Simulation summary

## MoRu2Al in #225, fixed NbRu2Al cell
DFT (PBEsol) results
electronic DOS in a window of about ±0.2 eV centered on the Fermi energy: 0.977 states/eV per atom
average vF: 2.389 10⁵ m/s
G_VRH: 80.34 GPa
Young's modulus (Voigt–Reuss–Hill average): 215.5 GPa
single-crystal elastic constant C11: 300.9 GPa
single-crystal elastic constant C12: 189.4 GPa

## TaNbC in #156, +0.75% biaxial strain parallel to (0001)
DFT (PBEsol) results
electronic DOS in a window of about ±0.2 eV centered on the Fermi energy: 0.316 states/eV per atom
energy relative to the unstrained structure: 2.498 meV per atom
average in-plane stress (tensile positive): 3.974 GPa

## WNbS3Se, sheet, +1.5% uniaxial strain in its plane, at right angles to a shortest lattice vector, other dimensions held
DFT-LDA results
electronic DOS in a window of about ±0.2 eV centered on the Fermi energy: 0.512 states/eV per atom

## NaLiMn2O4 in #10, fixed NaLiCo2O4 cell
DFT (PBE) results
electronic DOS in a window of about ±0.2 eV centered on the Fermi energy: 0.398 states/eV per atom
spin polarisation in the vicinity of the Fermi level: -75.61 %
highest spin moment of any atom: 3.411 μ_B

## TiMoCoAu in P4mm, +1.6% biaxial strain in the (001) plane
DFT (PBE) results
electronic DOS in a window of about ±0.2 eV centered on the Fermi energy: 1.067 states/eV per atom
average vF: 2.498 10⁵ m/s
energy relative to the unstrained structure: 5.800 meV per atom
average in-plane stress (tensile positive): 3.940 GPa

## Ag2Cu2Al in #160
DFT (PBE) results
electronic DOS in a window of about ±0.2 eV centered on the Fermi energy: 0.289 states/eV per atom

## MoReS4 in #160, external pressure of 1.5 GPa
r2SCAN+D3(BJ) results
electronic DOS in a window of about ±0.2 eV centered on the Fermi energy: 0.636 states/eV per atom

## PtNiGa2 in #123
DFT (PBEsol) results
electronic DOS in a window of about ±0.2 eV centered on the Fermi energy: 0.456 states/eV per atom
average vF: 6.430 10⁵ m/s
single-crystal elastic constant C11: 178.0 GPa
single-crystal elastic constant C12: 183.1 GPa
single-crystal elastic constant C13: 181.1 GPa
single-crystal elastic constant C33: 203.7 GPa

## MnP-type NiSi in #62, sheared by +1.12% between the [100] and [010] axes
DFT (PBE) results
electronic DOS in a window of about ±0.2 eV centered on the Fermi energy: 0.287 states/eV per atom
energy relative to the unstrained structure: 0.603 meV per atom
shear stress σs: 1.408 GPa

## Hf2Ti3N5 in R-3m
RPBE results
electronic DOS in a window of about ±0.2 eV centered on the Fermi energy: 0.389 states/eV per atom

## YAg in #63, fixed CaAg cell
DFT (PBE) results
electronic DOS in a window of about ±0.2 eV centered on the Fermi energy: 1.126 states/eV per atom
average vF: 3.069 10⁵ m/s

## Mo2Re in #69, +2% biaxial strain parallel to (001), zero out-of-plane strain
DFT (PBE) results
electronic DOS in a window of about ±0.2 eV centered on the Fermi energy: 0.902 states/eV per atom
average vF: 6.385 10⁵ m/s

## TaMoS3Te in #156
PBE+D3(BJ) results
electronic DOS in a window of about ±0.2 eV centered on the Fermi energy: 0.430 states/eV per atom

## Al2Rh in P4/mmm, on the lattice of Al2Cu
SCAN results
electronic DOS in a window of about ±0.2 eV centered on the Fermi energy: 0.392 states/eV per atom
average vF: 7.884 10⁵ m/s

## WC-type TaC
TPSS results
electronic DOS in a window of about ±0.2 eV centered on the Fermi energy: 0.847 states/eV per atom
average vF: 3.631 10⁵ m/s

## PtSeS in P-3m1
DFT-LDA results
remark: doubtful
electronic DOS in a window of about ±0.2 eV centered on the Fermi energy: 0.199 states/eV per atom

## In2AlN2Sb in #156
DFT (PBE) results
electronic DOS in a window of about ±0.2 eV centered on the Fermi energy: 0.222 states/eV per atom

## Cd2NF in R-3m
DFT (PBEsol) results
electronic DOS in a window of about ±0.2 eV centered on the Fermi energy: 0.158 states/eV per atom
average vF: 2.326 10⁵ m/s

## NbCoCu in #74, +0.8% biaxial strain parallel to (001)
DFT-LDA results
electronic DOS in a window of about ±0.2 eV centered on the Fermi energy: 1.322 states/eV per atom
highest spin moment of any atom: 0.000 μ_B

## NiSi2 in #225, uniaxial [001] strain of -2.4%
DFT-LDA results
electronic DOS in a window of about ±0.2 eV centered on the Fermi energy: 0.290 states/eV per atom
average vF: 6.637 10⁵ m/s
energy relative to the unstrained structure: 1.689 meV per atom
uniaxial stress (+ tensile, − compressive): -2.014 GPa

## Hf2SSe2Te, two-dimensional structure, biaxial strain ε∥ = +1.6%
DFT (PBE) results
remark: doubtful
electronic DOS in a window of about ±0.2 eV centered on the Fermi energy: 0.070 states/eV per atom

## SnWSe4 in #10, external pressure of 4 GPa
TPSS results
electronic DOS in a window of about ±0.2 eV centered on the Fermi energy: 0.397 states/eV per atom

## TiTaSi2 in #25
DFT (PBEsol) results
electronic DOS in a window of about ±0.2 eV centered on the Fermi energy: 0.553 states/eV per atom
average vF: 4.942 10⁵ m/s

## PbSiGe2 in #160
DFT (PBEsol) results
electronic DOS in a window of about ±0.2 eV centered on the Fermi energy: 0.152 states/eV per atom
average vF: 6.016 10⁵ m/s

## BaCaNb2O6 in #123
rSCAN results
electronic DOS in a window of about ±0.2 eV centered on the Fermi energy: 0.253 states/eV per atom

## Ge2SbGaTe5 in #156, -2.4% biaxial strain parallel to (0001)
RPBE results
electronic DOS in a window of about ±0.2 eV centered on the Fermi energy: 0.318 states/eV per atom

## AuAg3In in #160, +1.5% biaxial strain parallel to (0001), zero out-of-plane strain
DFT (PBEsol) results
remark: doubtful
electronic DOS in a window of about ±0.2 eV centered on the Fermi energy: 0.324 states/eV per atom
energy relative to the unstrained structure: 5.151 meV per atom

## PbWS3Se in #156
DFT-LDA results
electronic DOS in a window of about ±0.2 eV centered on the Fermi energy: 0.359 states/eV per atom

## Ni3Sb in P63/mmc, +1.5% biaxial strain in the (0001) plane
WC results
electronic DOS in a window of about ±0.2 eV centered on the Fermi energy: 0.835 states/eV per atom

## Ca2AuAlO4 in #123
RPBE results
electronic DOS in a window of about ±0.2 eV centered on the Fermi energy: 0.189 states/eV per atom

## Hg2AuBi in #216
DFT (PBE) results
remark: doubtful: the k-mesh, or the interpolation on it, may be too coarse
electronic DOS in a window of about ±0.2 eV centered on the Fermi energy: 0.547 states/eV per atom
average vF: 7.703 10⁵ m/s

## TaSi3Ge4 in #38
GFN1-xTB (tight binding) results
electronic DOS in a window of about ±0.2 eV centered on the Fermi energy: 0.813 states/eV per atom
G_VRH: 18.70 GPa
Young's modulus (Voigt–Reuss–Hill average): 51.90 GPa
νH: 0.388
vL (polycrystal): 4.486 km s⁻¹
transverse acoustic velocity vT in polycrystalline form: 1.919 km s⁻¹